First-principles data

GeSi3O8 (space group P3221) by r2SCAN => density 3.07 g/cm3, decomposition energy (negative if stable) 22 meV per atom, E_coh per atom 6.08 eV/atom
Zn2Ni3O8 (space group #212) by r2SCAN+U => density 5.56 g/cm3, decomposition energy (negative if stable) 135 meV per atom
SrOsRhP2 (space group #119) by r2SCAN => density 7.84 g/cm3, decomposition energy (negative if stable) -30 meV per atom, E_coh per atom 5.37 eV/atom, N(E_F) 0.29 per eV per atom
Ba3PdO4 (space group #63) by r2SCAN+rVV10 => density 6.34 g/cm3, decomposition energy (negative if stable) 91 meV per atom, E_coh per atom 5.12 eV/atom
Na4Zn3V3O12Cl (space group #218) by r2SCAN => density 2.82 g/cm3, decomposition energy (negative if stable) -1 meV per atom, E_coh per atom 4.77 eV/atom
MoB (space group I41/amd) by r2SCAN => density 8.61 g/cm3, decomposition energy (negative if stable) -107 meV per atom, E_coh per atom 6.44 eV/atom, N(E_F) 0.31 per eV per atom [expt.: density 8.77 g/cm³ (α, tetragonal, theoretical density)]
Ag2NbSbO6 (space group #146) by r2SCAN => density 6.38 g/cm3, decomposition energy (negative if stable) 54 meV per atom, E_coh per atom 4.72 eV/atom
boron monosulfide (space group #87) by r2SCAN => density 2.61 g/cm3, decomposition energy (negative if stable) 44 meV per atom, E_coh per atom 4.98 eV/atom
W7Te12S14 (space group P3) by r2SCAN+rVV10 => density 6.51 g/cm3, decomposition energy (negative if stable) 51 meV per atom, E_coh per atom 4.53 eV/atom
LaAgO3 (space group #167) by r2SCAN => density 7.26 g/cm3, decomposition energy (negative if stable) 122 meV per atom, E_coh per atom 4.93 eV/atom, N(E_F) 0.15 per eV per atom
Ti4NbTe4 (space group #87) by vdW-DF-cx => density 6.99 g/cm3, decomposition energy (negative if stable) -62 meV per atom, N(E_F) 0.64 per eV per atom
LiMgAlO3 (space group #44) by r2SCAN => density 3.55 g/cm3, decomposition energy (negative if stable) 46 meV per atom, E_coh per atom 5.49 eV/atom
Na10Cu5Ti4GeO20 (space group #12) by r2SCAN+U => density 4.45 g/cm3, decomposition energy (negative if stable) 38 meV per atom
Hg2GaTe3I (space group #31) by r2SCAN+rVV10 => density 6.72 g/cm3, decomposition energy (negative if stable) 36 meV per atom, E_coh per atom 2.21 eV/atom
Ba3PbO (space group #194) by r2SCAN => density 6.29 g/cm3, decomposition energy (negative if stable) 29 meV per atom, E_coh per atom 3.92 eV/atom
SrLaAsS (space group #216) by r2SCAN => density 4.76 g/cm3, decomposition energy (negative if stable) 72 meV per atom, E_coh per atom 4.96 eV/atom